Computed values

When the recoil ejection of W from the surface of Cl/W(110) at a coverage of 7.1 atoms/nm² (kick along the outward normal to the W atom, which has 10 W-W and 2 W-Cl bonds to the surface and lies 1.93 Å below the highest atom, 0.85 nm² cell at 0 K, one trajectory after a recoil of 13.18 eV, the departing fragment being the kicked atoms with any ligands that hung on them, less any that have broken away) is calculated with r²SCAN molecular dynamics, the kinetic energy of the departing fragment along the normal (at 15.07 fs) is 11.83 eV, the kinetic energy of the departing fragment along the normal (at 31.36 fs) is 8.55 eV, the kinetic energy of the departing fragment along the normal (at 47.26 fs) is 6.49 eV, the kinetic energy of the departing fragment along the normal (at 69.23 fs) is 4.76 eV, the kinetic energy of the departing fragment along the normal (at 95 fs) is 3.22 eV and the kinetic energy of the departing fragment along the normal (at 121.79 fs) is 2.17 eV.

We ran r²SCAN molecular dynamics on the recoil ejection of HfF from the surface of F-substituted a-HfO2 that started with 6.7 OH per nm², with 5.0 F per nm² replacing OH (collective outward surface-normal recoil of 26.71 eV on HfF with its co-shared ligands, 5 Hf-O and 1 F-Hf substrate bonds, Hf 4.36 Å below the highest atom, 1.19 nm² cell, 0 K, one trajectory, ejecta = kicked atoms and ligands that came along, less those that separated) (remark: may be off, as the trajectory didn't conserve energy well; a learned potential made the glass) and found that its kinetic energy of the departing fragment along the normal (at 10.3 fs) is 25.03 eV, its kinetic energy of the departing fragment along the normal (at 20.8 fs) is 22.11 eV, its kinetic energy of the departing fragment along the normal (at 32.8 fs) is 18.66 eV, its kinetic energy of the departing fragment along the normal (at 44.8 fs) is 14.13 eV, its kinetic energy of the departing fragment along the normal (at 58.3 fs) is 10.63 eV and its kinetic energy of the departing fragment along the normal (at 76.3 fs) is 7.78 eV.